Simulation summary

| crystal | case | functional | remark | result |
|---|---|---|---|---|
| reaction Ru(cymene)(chd)* → Ru(cyclo[C(CH(CH2)(CH3))CHCHC(CH3)CHCH])(chd)* + H* on Ru(10-15) precovered with 11.8 H per nm² | 1.69 nm² cell, chd: 1,3-cyclohexadiene, cymene: p-cymene | RPBE//rev-vdW-DF2 | the barrier may be far too high, as the path may not begin at the reactant's lowest pose | E$_{TS}$ relative to the gas-phase reactant 1.76 eV; transition-state destabilization relative to the clean surface, both energies referenced to the gas (positive = less stable) 2.80 eV |
| the reaction Rh(C2H4)2(acac)* → Rh(C2H4)2* + acac* on Rh(111) precovered with 5.7 NH per nm² | 1.57 nm² cell, acac: acetylacetonate | rev-vdW-DF2 | this method missed its lab check on clean surfaces' barriers; the barrier may be far too high, as the path may not begin at the reactant's lowest pose; any barrier to entering the layer is left out | E$_{TS}$ relative to the gas-phase reactant -0.18 eV |
| the reaction Al(CH3)3* → Al(CH3)2* + CH3* on Mo(110) precovered with 6.2 O per nm² | 1.12 nm² cell | optB88-vdW//rev-vdW-DF2 | the same calculation in rev-vdW-DF2 missed its lab check on clean surfaces' barriers | E$_{TS}$ relative to the gas-phase reactant -1.22 eV |